Simulation summary

AlB₄N₅ [#160] by PET-MAD-S 1.6 (machine-learned potential) => E_f -1.17 eV/atom
Rb₄PtPd [#166] by PBE => hole effective mass mh* harmonically averaged over directions 1.614 m_0